Computed values

1. Al2GeP2Si [Cm]: HSE06 excess enthalpy over a mechanical mixture of R3m AlSiP and R3m AlGeP 16.98 meV/atom